Simulation summary

Crystal; System; Functional; Remark; Result
intermediate in the aqueous cleavage of the Si-O bond of Si(OSiH3)2(SiH3)-OSiH3 (a cluster model of silicon's native oxide) by HF; "3 further explicit waters, etchant at 1 mol/L, associative path; at this point: adduct"; B3LYP-D4/C-PCM; -; "Si-O bond distance (bond to the leaving group) 1.832 angstrom; Si–F bond distance (new bond) 1.754 angstrom; angle between the newly bound group and the leaving group at the reaction center 180 degrees"
first transition state in the aqueous cleavage of the Si-O bond of Si(CH3)(OH)2-OSiH3 (a cluster model of a low-k organosilicate) by water (helped by H2PO4⁻); "3 further explicit waters, etchant at 1 mol/L, associative path; at this point: Si-O forms and H transfer"; B3LYP-D4/C-PCM; -; "Si-O bond distance (bond to the leaving group) 1.793 angstrom; magnitude of the unstable-mode frequency 168 1/cm; forming Si–O bond distance 1.865 angstrom; angle between the incoming and leaving groups at the reaction center 177 degrees"
first intermediate in the aqueous cleavage of the Si-O bond of Si(OSiH3)2F-OSiH3 (a cluster model of SiO2) by HF with HCl; "3 further explicit waters, etchant at 1 mol/L, its parts already together, associative path; at this point: adduct"; B3LYP-D4/C-PCM; -; Si-O bond distance (bond to the leaving group) 1.653 angstrom
second transition state in the aqueous cleavage of the Si-O bond of Si(NHSiH3)2(OH)-OSiH3 (a cluster model of silicon oxynitride) by acid hydrolysis with H3O⁺; "3 further explicit waters, etchant at 1 mol/L, associative path; at this point: 3 H transfers"; B3LYP-D4/C-PCM; -; "Si-O bond distance (bond to the leaving group) 1.660 angstrom; magnitude of the unstable-mode frequency 513 1/cm"
second TS of hydrolytic Si–O bond scission by H2O in aqueous Si(OH)3-OSiH3 (a molecular model of SiO2); "4 further explicit waters, in pure water, associative path; at this point: H transfer"; B3LYP-D4/C-PCM; -; "Si-O bond distance (bond to the leaving group) 1.866 angstrom; magnitude of the unstable-mode frequency 546 1/cm"
the second transition state in the aqueous cleavage of the Si-O bond of Si(SiH3)3-OH (a cluster model of silicon) by HF; "3 further explicit waters, etchant at 1 mol/L, associative path; at this point: Si-O breaks and 2 H transfers"; B3LYP-D4/C-PCM; -; "Si-O bond distance (bond to the leaving group) 1.903 angstrom; magnitude of the unstable-mode frequency 342 1/cm"
fourth transition state in the aqueous cleavage of the Si-O bond of SiF3-OAs(OH)2 (a cluster model of arsenic-doped oxide) by F⁻; "3 further explicit waters, etchant at 1 mol/L, associative path; at this point: Si-O breaks"; B3LYP-D4/C-PCM; -; "Si-O bond distance (bond to the leaving group) 2.676 angstrom; magnitude of the unstable-mode frequency 55 1/cm"
first intermediate in the aqueous cleavage of the Si-O bond of Si(OSi(OH)3)(OH)2-OSi(OH)3 (a cluster model of SiO2) by water; "3 further explicit waters, in pure water, associative path; at this point: adduct"; B3LYP-D4/C-PCM; -; Si-O bond distance (bond to the leaving group) 1.677 angstrom
first transition state in the aqueous cleavage of the Si-O bond of Si(NHSiH3)2(OH)-OSiH3 (a cluster model of silicon oxynitride) by HF2⁻; "3 further explicit waters, etchant at 1 mol/L, associative path; at this point: Si-F forms"; B3LYP-D4/C-PCM; -; "Si-O bond distance (bond to the leaving group) 1.673 angstrom; magnitude of the unstable-mode frequency 100 1/cm; forming Si–F bond distance 2.285 angstrom; angle between the incoming and leaving groups at the reaction center 179 degrees"
third intermediate in the aqueous cleavage of the Si-O bond of SiF-O at a corner of the cage Si4O6, whose other corners bear H (a cluster model of SiO2) by H3PO4; "3 further explicit waters, etchant at 1 mol/L, associative path; at this point: adduct"; B3LYP-D4/C-PCM; -; Si-O bond distance (bond to the leaving group) 1.917 angstrom
the intermediate in the aqueous cleavage of the Si-O bond of Si(OSiH3)2(CH3)-OSiH3 (a cluster model of a low-k organosilicate) by H2PO4⁻; "3 further explicit waters, etchant at 1 mol/L, associative path; at this point: adduct"; B3LYP-D4/C-PCM; -; Si-O bond distance (bond to the leaving group) 1.767 angstrom
first intermediate in the aqueous cleavage of the Si-O bond of Si(OH)F2-OH by H3PO4; "3 further explicit waters, etchant at 1 mol/L, associative path; at this point: adduct"; B3LYP-D4/C-PCM; -; Si-O bond distance (bond to the leaving group) 1.670 angstrom
aqueous SiH3-OH; before any attack on the bond shown by the dash; B3LYP-D4/C-PCM; -; Si-O bond distance (bond to the leaving group) 1.662 angstrom
intermediate in the aqueous cleavage of the Si-O bond of Si(OSiH3)2(OH)-OSiH3 (a cluster model of SiO2) by water (helped by NH3); "3 further explicit waters, etchant at 1 mol/L, associative path; at this point: adduct"; B3LYP-D4/C-PCM; -; Si-O bond distance (bond to the leaving group) 1.806 angstrom
third transition state in the aqueous cleavage of the Si-O bond of Si(OH)3-OSn(OH)3 (a cluster model of a silicate of Sn) by acid hydrolysis with H3O⁺; "3 further explicit waters, etchant at 1 mol/L, associative path; at this point: Si-O breaks"; B3LYP-D4/C-PCM; -; "Si-O bond distance (bond to the leaving group) 2.235 angstrom; magnitude of the unstable-mode frequency 136 1/cm"
the third transition state in the aqueous cleavage of the Si-O bond of Si(OH)3-OSiH3 (a cluster model of SiO2) by water; "3 further explicit waters, in pure water, associative path; at this point: H transfer"; B3LYP-D4/C-PCM; -; "Si-O bond distance (bond to the leaving group) 1.863 angstrom; magnitude of the unstable-mode frequency 558 1/cm"
first transition state encountered when HF and H3O⁺ jointly cleave the Si-O bond of Si(OSiH3)F2-OSiH3 (a cluster representing SiO2) in aqueous solution; "3 further explicit waters, etchant at 1 mol/L, its parts already together, associative path; at this point: Si-F forms and H transfer"; B3LYP-D4/C-PCM; -; "Si-O bond distance (bond to the leaving group) 1.623 angstrom; magnitude of the unstable-mode frequency 102 1/cm; forming Si–F bond distance 2.032 angstrom; angle between the incoming and leaving groups at the reaction center 86 degrees"
the third transition state in the aqueous cleavage of the Si-O bond of Si(OSiH3)3-OH (a cluster model of SiO2) by NH2OH (by its O); "3 further explicit waters, etchant at 1 mol/L, associative path; at this point: Si-O breaks"; B3LYP-D4/C-PCM; -; "Si-O bond distance (bond to the leaving group) 2.279 angstrom; magnitude of the unstable-mode frequency 97 1/cm"
second intermediate in the aqueous cleavage of the Si-O bond of Si(OSi(OH)3)F2-OSi(OH)3 (a cluster model of SiO2) by HF; "3 further explicit waters, etchant at 1 mol/L, associative path; at this point: adduct"; B3LYP-D4/C-PCM; -; Si-O bond distance (bond to the leaving group) 1.897 angstrom
second transition state in the aqueous cleavage of the Si-O bond of Si(OH)3-OCH3 (a cluster model of deposited SiO2) by water; "3 further explicit waters, in pure water, associative path; at this point: 3 H transfers"; B3LYP-D4/C-PCM; -; "Si-O bond distance (bond to the leaving group) 1.755 angstrom; magnitude of the unstable-mode frequency 519 1/cm"
first transition state in the aqueous cleavage of the Si-O bond of Si(OH)3-OSO2OH (a cluster model of SiO2 in sulfuric acid) by OH⁻; "3 further explicit waters, etchant at 1 mol/L, associative path; at this point: Si-O forms"; B3LYP-D4/C-PCM; -; "Si-O bond distance (bond to the leaving group) 1.729 angstrom; magnitude of the unstable-mode frequency 143 1/cm; forming Si–O bond distance 2.308 angstrom; angle between the incoming and leaving groups at the reaction center 176 degrees"
the reactant complex of the gas-phase reaction Al(CH3CH(CH3)O)(CH3)2 + SiF(OSiH3)3 → Al(CH3)2F + Si(OSiH3)3(OCH(CH3)2); "singlet; second reactant: a molecular model of a fluoride; surface modeled: silica"; ωB97X-D3(BJ); -; "r_Si–O (bond formed during the reaction) 1.73 angstrom; Mayer bond order (MBO) of the Si–O bond created during the reaction 0.81"
first transition state in the aqueous cleavage of the Si-O bond of Si(OSi(OH)3)2(OH)-OSi(OH)3 (a cluster model of SiO2) by F⁻; "3 further explicit waters, etchant at 1 mol/L, associative path; at this point: Si-F forms"; B3LYP-D4/C-PCM; -; "Si-O bond distance (bond to the leaving group) 1.640 angstrom; magnitude of the unstable-mode frequency 166 1/cm; forming Si–F bond distance 2.140 angstrom; angle between the incoming and leaving groups at the reaction center 83 degrees"
gaseous Si(O)H2⁺; doublet, cation of: dihydridooxosilicon; ωB97X-D3(BJ); the ion is at best metastable; "Si–O distance 1.610 angstrom; Si–H distance (center to ligand) 1.469 angstrom; H–Si–H angle 130 degrees; H–Si–O valence angle 115 degrees"